Calculated properties

a mean-field microkinetic model on r²SCAN+rVV10//rev-vdW-DF2 (worse than guessing on published processes) predicts that thermal ALD of Rh on Rh(111) from Rh(MeCp)(chd), then O3, then H2 (doses: 10 Pa for 2 s then 100 Pa for 10 s then 100 Pa for 10 s, with 5 s purges, chd: 1,3-cyclohexadiene) (remark: this model missed its lab check; the model has no sink for the precursor's carbon, so any that stays limits growth; the slab's lower magnetic state isn't used; self-limited growth) has a net areal density of Rh atoms added per cycle at 200 °C of 3.2 atoms/nm², a net areal density of Rh atoms added per cycle at 300 °C of 3.1 atoms/nm² and a net areal density of Rh atoms added per cycle at 400 °C of 2.0 atoms/nm².